Computed values

When CoPt₅ (space group P6̄2m) is calculated with EAM (force field), the G_VRH is 65.70 GPa, the Hill Young's modulus E_H is 181.9 GPa, the elastic stiffness constant C11 is 403.8 GPa, the elastic stiffness constant C12 is 247.7 GPa, the elastic stiffness constant C13 is 194.0 GPa and the elastic stiffness constant C33 is 315.1 GPa.

When Sc4ZrO4 (space group I4/m) is calculated with SevenNet-0 (machine-learned potential), the G_VRH is 55.60 GPa, the Hill Young's modulus E_H is 149.5 GPa, the elastic stiffness constant C11 is 215.4 GPa, the elastic stiffness constant C12 is 109.1 GPa, the elastic stiffness constant C13 is 132.0 GPa and the elastic stiffness constant C33 is 292.7 GPa.

When BeCd₄S₂Te₃ (space group R3m) is calculated with PET-MAD-S 1.6 (machine-learned potential), the G_VRH is 16.64 GPa, the Hill Young's modulus E_H is 44.65 GPa, the elastic stiffness constant C11 is 70.27 GPa, the elastic stiffness constant C12 is 32.94 GPa, the elastic stiffness constant C13 is 32.29 GPa and the elastic stiffness constant C33 is 89.98 GPa.

When HfRuIrAl (space group F-43m) is calculated with DFT-PBEsol, the G_VRH is 122.3 GPa, the Hill Young's modulus E_H is 311.7 GPa, the elastic stiffness constant C11 is 397.3 GPa, the elastic stiffness constant C12 is 146.7 GPa, the elastic stiffness constant C44 is 120.3 GPa and the Poisson's ratio (Voigt–Reuss–Hill average) is 0.274.

We ran DFT-PBEsol on TaMn4Pt (space group F-43m) and found that its G_VRH is 114.8 GPa, its Hill Young's modulus E_H is 304.4 GPa, its elastic stiffness constant C11 is 440.0 GPa, its elastic stiffness constant C12 is 215.9 GPa, its elastic stiffness constant C44 is 116.7 GPa and its Poisson's ratio (Voigt–Reuss–Hill average) is 0.326.

We ran PET-OMat-S (machine-learned potential) on ordered Mg₀.₆₂₅Hg₀.₃₇₅S (space group P3m1) and found that its G_VRH is 17.88 GPa, its Hill Young's modulus E_H is 48.23 GPa, its elastic stiffness constant C11 is 78.27 GPa, its elastic stiffness constant C12 is 44.97 GPa, its elastic stiffness constant C13 is 37.68 GPa and its elastic stiffness constant C33 is 80.53 GPa.

When ordered NaBeP₀.₅As₀.₅ (space group P6̄m2) is calculated with PET-OMat-S (machine-learned potential), the G_VRH is 35.46 GPa, the Hill Young's modulus E_H is 85.36 GPa, the elastic stiffness constant C11 is 159.7 GPa, the elastic stiffness constant C12 is 40.00 GPa, the elastic stiffness constant C13 is 8.00 GPa and the elastic stiffness constant C33 is 60.37 GPa.

We ran DFT-PBEsol on HfPdSi (space group Pnma) and found that its G_VRH is 102.5 GPa, its Hill Young's modulus E_H is 259.7 GPa, its Poisson's ratio (Voigt–Reuss–Hill average) is 0.267, its polycrystalline longitudinal sound velocity is 5.412 km/s, its transverse sound velocity v_t of the polycrystalline aggregate is 3.050 km/s and its Debye temperature from elastic constants is 403.2 K.

When Hg3ZnTe4 (space group I-42m) is calculated with DFT-PBEsol, the G_VRH is 16.15 GPa, the Hill Young's modulus E_H is 43.15 GPa, the elastic stiffness constant C11 is 56.67 GPa, the elastic stiffness constant C12 is 37.59 GPa, the elastic stiffness constant C13 is 37.60 GPa and the elastic stiffness constant C33 is 56.48 GPa.

We ran SevenNet-0 (machine-learned potential) on InMg₄Pd₂Sr (space group Immm) and found that its G_VRH is 15.97 GPa, its Hill Young's modulus E_H is 42.66 GPa, its highest phonon frequency at q = 0 for the cell used in the calculation is 261.3 cm⁻¹, its Poisson's ratio (Voigt–Reuss–Hill average) is 0.336, its polycrystalline longitudinal sound velocity is 3.747 km/s and its transverse sound velocity v_t of the polycrystalline aggregate is 1.862 km/s.

We ran PET-OMat-S (machine-learned potential) on ordered CsNa₀.₅Li₀.₅Te₀.₇₅Se₀.₂₅ (space group Fmm2) and found that its G_VRH is 7.78 GPa, its Hill Young's modulus E_H is 19.78 GPa, its highest phonon frequency at q = 0 for the cell used in the calculation is 246.2 cm⁻¹, its excess enthalpy over a mechanical mixture of P4̄m2 Cs₂NaLiTe₂ and P4̄m2 Cs₂NaLiSe₂ is 6.086 meV per atom, its Poisson's ratio (Voigt–Reuss–Hill average) is 0.272 and its polycrystalline longitudinal sound velocity is 2.528 km/s.

We ran SevenNet-l3i5 (machine-learned potential) on ScAlIn (space group F-43m) and found that its G_VRH is 19.61 GPa, its Hill Young's modulus E_H is 53.99 GPa, its elastic stiffness constant C11 is 98.08 GPa, its elastic stiffness constant C12 is 60.43 GPa, its elastic stiffness constant C44 is 20.15 GPa and its Poisson's ratio (Voigt–Reuss–Hill average) is 0.377.